Computed values

crystal  symmetry  case  method  solution energy of Mg on the Zr site [eV]  E_sol(Mg_Zr) at the solubility limit [eV]  change in supercell volume on replacing one zirconium atom with magnesium [Å3]
Zr4BN3  Pm-3m  dilute Mg dopant  r2SCAN  1.22  1.22  -1.6